Hf2 Mg1 Pt9 (space group P4/mmm, tetragonal) by r2SCAN meta-GGA → ħω_p (intraband, unscreened) 3.78 eV, lowest of the three principal unscreened plasma energies 3.64 eV, solar absorptivity of the opaque material 44 %, luminous transmittance of a 10 nm thick film 11 %, hyperbolic window width 0.00 eV, mean ε2 over 800–2500 nm (interband only, no Drude term) 21